Simulation summary

## α-cristobalite SiO2(101) with 4.9 single silanols per nm², reaction O-SiMe3* + NH3 → O-H* + SiMe3(NH2) (inhibitor's displacement; following O-H* + SiMe3(NMe2) → O-SiMe3* + HNMe2; the grafted Si is bonded to one O of the surface), 1.63 nm² cell
transition-state theory on RPBE//r²SCAN+rVV10 results
remark: not checked against measurements; a higher saddle may lie on the way
log10 of the rate constant in s⁻¹ from the adsorbed state at 300 °C: -5.0
log10 of the rate constant in s⁻¹ from the adsorbed state at 400 °C: -2.6

## La-doped t-HfO₂ (P42/nmc) with 6.25% cation substitution, 1.56% charge-compensating and 3.12% uncompensated O vacancies per O site, zero external stress, random alloy modelled by one Hf₃₀La₂O₆₁ SQS
r²SCAN+rVV10 results
remark: the tetragonal cell is distorted, and is tetragonal only on average
average effective coordination number of La: 7.7
average bond length of La: 2.439 Å
average effective coordination number of Hf: 6.4
average bond length of Hf: 2.133 Å
average effective coordination number of O: 3.4
average bond length of O: 2.143 Å

## the gas-phase reaction Ru(C2H5)Cp(CO) + C6H5OH → RuH(OC6H5)(C2H5)Cp(CO), second reactant: a molecular model of a phenolic hydroxyl; surface modeled: an oxidised carbon mask, or a resist
r²SCAN-D4//ωB97X-D3(BJ) results
remark: not checked against measurements; a species has a lower, rearranged form
ΔrH(298 K): 10.4 kJ mol⁻¹

## bare Mo(110), MoCl5 adsorbed on a full inhibitor layer of butyl(dimethylamino)dimethylsilane (bound by SiMe2(nBu)(NMe2) → SiC8H20N* + ½ H2; 2.0 per nm²), 1.54 nm² cell
transition-state theory on rev-vdW-DF2//r²SCAN+rVV10 results
remark: not checked against measurements; the adsorbed precursor is ionized, so this holds only at about one per cell; with estimated vibrations
molecular desorption activation energy from the local Arrhenius slope at 400 °C: 1.91 eV
log10 of the molecular desorption rate constant in s⁻¹ at 250 °C: -1.6
log10 of the molecular desorption rate constant in s⁻¹ at 400 °C: 2.5
log10 of the molecular desorption rate constant in s⁻¹ at 550 °C: 5.1

## GaN, potassium substituting for gallium, defects of charge -2, no scattering by free electrons or holes, mean over crystal directions
r²SCAN + T-matrix and Boltzmann transport results
remark: this method missed its lab check on dopants that give free carriers; the defect's scattering is probably a little low
lattice thermal conductivity κL (300 K, 1e17 defects/cm³): 240 W m-1 K-1
phononic thermal conductivity at room temperature with 1 × 10¹⁸ defects per cubic centimeter: 233 W m-1 K-1
phononic thermal conductivity at room temperature with 1 × 10¹⁹ defects per cubic centimetre: 192 W m-1 K-1
κL at room temperature with 1 × 10²⁰ defects/cm³: 94.4 W m-1 K-1
lattice thermal conductivity at room temperature for a defect concentration of 1 × 10²¹ cm⁻³: 29.8 W m-1 K-1

## CuAu-type In₀.₅Ga₀.₅As, complex formed by hydrogen in an interstitial position and silicon substituting for gallium, In and Ga in alternate (001) planes (the real alloy is mostly random), charge 0, Cs symmetry, local vibrational mode: the 5th highest of 5, an asymmetric As-Si-As stretch
DFT-r2SCAN results
harmonic vibrational wavenumber: 372 cm⁻¹
harmonic vibrational frequency with silicon-30 substituted for the defect's silicon-28 atom: 362 cm⁻¹

## reactant complex of the gas-phase ligand exchange Pt(MeCp)(CH3)3 + Al(CH3)2Cl → Pt(MeCp)(CH3)2Cl + Al(CH3)3, multiplicity = 1
PBE0-D3(BJ)//ωB97X-D3(BJ) results
remark: not checked against measurements
relative enthalpy at 298 K (vs. separated reactants): -24.6 kJ mol⁻¹

## amorphous Si₃N₄ surface with 4.3 NH₂ nm⁻² and 4.3 NH nm⁻², reaction Mo(CO)6 → Mo(CO)5* + CO, supercell area 1.16 nm², p_gas = 10 Pa
transition-state theory on rev-vdW-DF2//r²SCAN+rVV10 results
remark: this method missed its lab check on sticking probabilities; its edge-sharing tetrahedra may be unusually reactive; one patch of a glass that a learned potential made; the slab has a lower form
common logarithm of the net per-site reaction rate in s⁻¹ at 150 °C, competition from other reactions ignored: -9.0
common logarithm of the net per-site reaction rate in s⁻¹ at 250 °C, competition from other reactions ignored: -7.4
common logarithm of the net per-site reaction rate in s⁻¹ at 350 °C, competition from other reactions ignored: -6.2
common logarithm of the net per-site reaction rate in s⁻¹ at 450 °C, competition from other reactions ignored: -5.4

## gas-phase reaction Ru(dmpd)2 + Si(OH)4 → Ru(OSi(OH)3)(dmpd) + Hdmpd, second reactant: a molecular model of a silanol, in a model with no Si-H; surface modeled: silica; Hdmpd: 2,4-dimethyl-1,3-pentadiene, dmpd: 2,4-dimethylpentadienyl
ωB97M-V//ωB97X-D3(BJ) results
remark: not checked against measurements; the saddle lies below the separated products; part of the path wasn't followed, so the barrier may be higher
ΔH‡(298 K) relative to separated reactants on the singlet surface: 56.6 kJ mol⁻¹

## GaAs [F-43m], Y on Ga's site at the intrinsic stacking fault on (111), charge 0, relative to its site in the bulk
r²SCAN (VASP) results
remark: not checked against measurements
site energy ΔE in a hexagonal (h) stacking environment, 0.4 Å from the centre of the planar defect towards the cation-terminated face: -0.199 eV
site energy at 2.9 Å from the fault center toward the anion face (hexagonal stacking): -0.080 eV
site energy at 3.7 Å from the fault center toward the cation face (cubic stacking): -0.126 eV
site energy at 10.2 Å from the fault center toward the cation face (cubic stacking): -0.002 eV

## InGaZnO₄ in a low-density amorphous state at 5.24 g/cm³, In atom (bonded to 5 O at 2.05 to 2.35 Å), pristine structure from quench run 3
HSE06 on r²SCAN geometries results
remark: such values missed their lab check, which had only other elements; a learned potential made the glass
¹¹⁵In C_Q: 119 MHz

## gaseous Hf(SH), name: (sulfanyl)hafnium
binary-encounter-Bethe (BEB) theory on Hartree-Fock orbitals with an ωB97M-V threshold results
remark: not checked against measurements; its ionization threshold is unsure; Hartree-Fock's electronic state may differ from DFT's
peak electron-impact total ionization cross section (TICS): 10.3 Å²
electron energy at the peak of the ionisation cross section: 52 eV

## Ru(0001)-p(2×2)-O (θ = 1/4, hcp sites), surface Ru atom (bonded to H and 9 Ru, and to Si of the adsorbate; 1.1 Å below the adsorbate-free surface's top heavy atom) beside reacted SiH3(NiPr2) (split into C6H14NSi (on O and Ru) and 3 × H (on Ru)), at a coverage of 0.99/nm²
r²SCAN ΔSCF on r²SCAN+rVV10 geometries results
remark: its lab check passed, but had no case like this; other products may be lower
Ru 3d5/2 core-level binding energy (CLBE, Fermi-level reference, aligned to one measured peak): 279.87 eV
XPS chemical shift of Ru 3d5/2 from the substrate component: -0.13 eV
Ru 3d5/2 initial-state shift vs. the substrate line: -0.26 eV
Ru 3d5/2 final-state shift vs. the substrate line: 0.13 eV

## gas-phase dissociation WEtF5⁻ → WEtF4⁻ + F
ωB97M-V//ωB97X-D3(BJ) results
remark: not checked against measurements
dissociation energy at 0 K: 5.12 eV

## Ni(CH2CHCH2)Cp adsorbed on Ni(111)
detailed balance with unit sticking on rev-vdW-DF2 results
remark: this method missed its lab check on binding energies
log10 k_des(200 °C) in s⁻¹: 5.5
log10 k_des(300 °C) in s⁻¹: 7.4
log10 k_des(400 °C) in s⁻¹: 8.8

## ionizing collision of an electron with a free BO₂ molecule producing BO + O⁺ + 2e
B2GP-PLYP-D3(BJ)//ωB97X-D3(BJ) results
remark: not checked against measurements
thermochemical reaction threshold ΔE(0 K): 19.05 eV

## CCHCHCC* → CHCHCC* + C* on Al/Rh-terminated RhAl(110)
harmonic transition-state theory on r²SCAN+rVV10//rev-vdW-DF2 results
remark: the same calculation in rev-vdW-DF2 missed its lab check on barriers; the barrier may be too low, as DFT didn't follow the whole path
200 °C forward rate constant, log10(k/s⁻¹): -7.3
300 °C forward rate constant, log10(k/s⁻¹): -3.7
400 °C forward rate constant, log10(k/s⁻¹): -1.2
log10 of the backward rate constant in site⁻¹ s⁻¹ at 300 °C and unit coverages: 5.6

## O vacancy near the amorphous HfO₂/amorphous InGaZnO₄ interface, 2.0 Å into the amorphous InGaZnO4 from interface 2, total charge +2, reaction: H in the O vacancy + H on a nearby anion → the vacancy + H2
DFT-r2SCAN results
remark: one path at one site in one model; an end point may not be fully relaxed; a higher saddle may be missing; not checked against measurements
activation energy for the reverse reaction, Ea,r: 0.82 eV

## gaseous CH3NCH2CH2CH3
ωB97M-V//ωB97X-D3(BJ) results
remark: not checked against measurements
EA_adiab: 0.61 eV

## *CHCH(CH)O + *O → *CHCH(C)O + *OH on Ir(211)
rev-vdW-DF2 results
r(C···H) of the scissile bond in the transition structure: 1.38 Å
H···O distance in the TS geometry (bond making): 1.25 Å
TS imaginary mode frequency with a frozen slab (absolute value): 1556 cm⁻¹
Q_ads^TS (Bader, net): -1.34 e
ZPE correction to the forward barrier: -0.15 eV

## an isolated pair of neutral C and Rh atoms, lowest electronic state found, head-on collision, by centre-of-mass energy
scalar-relativistic r²SCAN results
remark: not checked against measurements
closest-approach distance at 1 eV: 1.224 Å
closest-approach distance at 3 eV: 1.189 Å
closest-approach distance at 10 eV: 1.104 Å
closest-approach distance at 30 eV: 0.973 Å
closest-approach distance at 100 eV: 0.791 Å
closest-approach distance at 300 eV: 0.610 Å

## antipolar orthorhombic Pbca HfO₂, epitaxially strained to the (001) plane of the polar phase at -3% biaxial strain, in its own lowest-energy orientation
r²SCAN+rVV10 results
cell volume divided by the number of cation sites: 32.49 Å3
in-plane film stress, averaged over the two in-plane directions (tensile > 0): -3.7 GPa

## gaseous B(vinyl)⁻, doublet, anion of: vinylboron
ωB97X-D3(BJ) results
net atomic charge of boron in the Hirshfeld scheme: -0.45 e
Hirshfeld charge on the vinyl group: -0.55 e
Hirshfeld atomic spin population of boron: 0.41
Hirshfeld spin density on the vinyl ligand: 0.59

## bare Si(001)-2×1 surface with one P atom buried just below the reaction site, reaction SiH4(g) → SiH3* + H* (dissociative adsorption) at the two atoms of one dimer (bare Si and bare Si), 2.36 nm² slab cell
rev-vdW-DF2//r²SCAN+rVV10 results
remark: not checked against measurements
pre-reaction adsorption energy, negative when bound: -0.29 eV
reaction energy with the separated reactants as the zero of energy, to the product: -2.05 eV